| Compound | Space group | Case | Theory | Remark | Result |
|---|---|---|---|---|---|
| Ba2GaNbO6 | Fm-3m | - | r2SCAN meta-GGA | - | calculated band gap E_g 3.74 eV |
| Rb2SnCl4 | C2/m | - | PET-OMat-S (machine-learned potential) | doubtful: it relaxed to a cell whose proportions differ from the given one's by over 8% | E_f -1.72 eV atom⁻¹ |
| Zr2Pt2GaAl | P-6m2 | +6.75% shear strain between [1-100] and [0001] | r2SCAN meta-GGA | - | near-Fermi-level density of states (DOS, window half-width ≈ 0.2 eV) 0.581 states/eV per atom; E(ε) − E(0) 12.15 meV per atom; shear stress 3.225 GPa |
| orthorhombic Hf₃Co₂Ni₂Si₅ | Pmm2, no. 25 | at 12 gigapascals | r2SCAN meta-GGA | - | near-Fermi-level density of states (DOS, window half-width ≈ 0.4 eV) 0.533 states/eV per atom |
| monoclinic Zr₂Ti₂C₃ | C2/m, no. 12 | - | PET-OMAD-S (machine-learned potential) | - | bulk modulus B 166 GPa |
| orthorhombic BeHgMgS₃ | Imm2, no. 44 | - | r2SCAN meta-GGA | - | effective mass of electrons 0.24 m0 |
| tetragonal Hf₂ZrGe₂ | P4/mbm, no. 127 | fixed Hf₂VGe₂ cell | DFT (PBEsol) | - | near-Fermi-level density of states (DOS, window half-width ≈ 0.2 eV) 0.707 states/eV per atom; G_Hill 115.2 GPa; Young's modulus E in the Hill approximation 291.3 GPa; elastic stiffness constant C11 401.1 GPa; elastic stiffness constant C12 148.3 GPa; elastic stiffness constant C13 131.8 GPa |
| monoclinic C₇H₇NO₂Se₄ | P2₁/c, no. 14 | - | rVV10 | doubtful | effective mass of electrons 3.77 m0 |
| monoclinic Se₂S | P2₁, no. 4 | under biaxial strain of -3.6% in the (001) plane, other dimensions fixed | MN15-L | - | calculated minimum direct band gap 2.244 eV |
| orthorhombic ordered Ga₀.₆₂₅Al₀.₃₇₅P₀.₁₂₅Sb₀.₈₇₅ | Pmm2, no. 25 | - | PET-OMAD-S (machine-learned potential) | - | lowest ω_opt(Γ) (< 0 if imaginary) 41.07 cm⁻¹ |
| orthorhombic LaLu₃As₄ | Cmmm, no. 65 | - | DFT (PBEsol) | - | E_f -1.45 eV atom⁻¹ |
| trigonal HfV₃Pb₂C₂ | P3m1, no. 156 | - | DFT (PBEsol) | - | E_f -0.34 eV atom⁻¹ |
| Ca2Sr2SiGe | P-4m2 | - | DFT-LDA | - | calculated minimum direct band gap 0.382 eV |
| monoclinic Hf₇Mn₂ | C2/m, no. 12 | - | PET-OMat-S (machine-learned potential) | - | volume 19.5 Å³/atom |
| orthorhombic TaMoAuAl₅ | Pmm2, no. 25 | (100)-plane biaxial strain: +0.5% | CHGNet 0.3.0 (machine-learned potential) | doubtful: it relaxed to a cell whose proportions differ from the given one's by over 8% | E(ε) − E(0) 0.116 meV per atom; mean in-plane stress σ_∥ (positive = tensile) 0.258 GPa |
| orthorhombic Fe₃CoPtNi₇ | Pmmm, no. 47 | (001)-plane biaxial strain: +0.5% | HSE06 hybrid DFT | - | net spin moment 1.50 μB/atom |